Computed values

Within r2SCAN ΔSCF on r2SCAN+rVV10 geometries, a surface Hf atom (bonded to 6 O, and to F of the adsorbate; 1.6 Å below the adsorbate-free surface's top heavy atom; one of 2 alike) beside intact adsorbed BF3 on HfO2(-111) (monoclinic, hydroxylated, 2.3 terminal OH nm⁻² + 2.3 bridging OH nm⁻²) (adsorption density 0.76 nm⁻²) (remark: its lab check passed, but had no case like this; its calibration, in a metal, may not carry over; less sure for a transition metal in a compound) is found to have a core-level Hf 4f7/2 binding energy (from the vacuum level of the adsorbate-free surface, calibrated to one measured line) of 21.74 eV.